Simulation summary

HSE06 gives Ta3B4 [Immm] (r2SCAN structure, axes a < b < c) a product ρλ of resistivity and mean free path (constant mean free path, along a) of 8.93 ×10⁻¹⁶ Ω m², a product ρλ of resistivity and mean free path (constant mean free path, along b) of 11.3 ×10⁻¹⁶ Ω m², a product ρλ of resistivity and mean free path (constant mean free path, along c) of 13.0 ×10⁻¹⁶ Ω m² and a product ρλ of resistivity and mean free path (constant mean free path, from the conductivity's mean over directions) of 10.8 ×10⁻¹⁶ Ω m².
HSE06 gives InCd3 [Pm-3m] (remark: not checked against measurements; the lattice has imaginary phonons at 295 K in one or more functionals) a product ρλ of resistivity and mean free path (constant mean free path) of 8.45 ×10⁻¹⁶ Ω m².
PBEsol gives β-AlLi (remark: not checked against measurements) a product ρλ of resistivity and mean free path (constant mean free path) of 30.8 ×10⁻¹⁶ Ω m².
r²SCAN predicts that damiaoite (In2Pt) (r2SCAN lattice parameters and atomic positions) has a product ρλ of resistivity and mean free path (constant mean free path) of 9.52 ×10⁻¹⁶ Ω m².